Computed values

## α-cristobalite SiO$_{2}$(101) surface with 4.9 single silanol groups/nm², reaction O-B(OiPr)2* + H2O → O-B(OH)(OiPr)* + iPrOH (co-reactant's ligand exchange; following O-H* + B(OiPr)3 → O-B(OiPr)2* + iPrOH; the grafted B is bonded to one O of the surface), in-plane supercell area of 1.63 nm²
HSE06-D3(BJ)//r2SCAN+rVV10 results
calculated gap of the thin slab with its surface states (before the step): 6.89 eV
highest occupied level of the slab (before the step, relative to vacuum): -7.97 eV
lowest unoccupied level of the slab (before the step, relative to vacuum): -1.08 eV
calculated gap of the thin slab with its surface states (at the transition state): 6.41 eV
calculated gap of the thin slab with its surface states (after the step, with any gaseous product gone): 6.93 eV
highest occupied level of the slab (after the step, with any gaseous product gone, relative to vacuum): -8.36 eV